DFT results

Crystal, Space group, Functional, Result
tetragonal HfNi2Si3, I4/mmm, r2SCAN meta-GGA, density 7.67 g/cm³; energy above competing phases -4 meV/atom; cohesive energy 5.61 eV/atom; states at Fermi level 0.30 per eV per atom
In2Se5, C2/m, r2SCAN+rVV10, density 5.42 g/cm³; energy above competing phases 55 meV/atom; cohesive energy 3.10 eV/atom
orthorhombic TiCr5, Cmmm, r2SCAN meta-GGA, density 6.26 g/cm³; energy above competing phases 67 meV/atom; cohesive energy 3.60 eV/atom; states at Fermi level 0.50 per eV per atom
orthorhombic CaPt3O6, Cmmm, r2SCAN meta-GGA, density 10.08 g/cm³; energy above competing phases -37 meV/atom; cohesive energy 4.86 eV/atom